Computed values

We ran BEEF-vdW (VASP, free layers: 2, k points: 12, layers: 4) on O adsorbed on monolayer Ni on Co(0001) under +1.5% strain and found that its energy of adsorption of oxygen at 1/4 ML surface coverage is -2.04 eV and its ΔWF at 1/4 ML coverage is 0.95 eV. We ran HSE06 (our DFT code, free layers: 2, k points: 12, layers: 4) on O on Ta(110) under -2% strain and found that its energy of adsorption of oxygen at 1/4 ML surface coverage is -5.06 eV and its ΔWF at 1/4 ML coverage is -0.52 eV.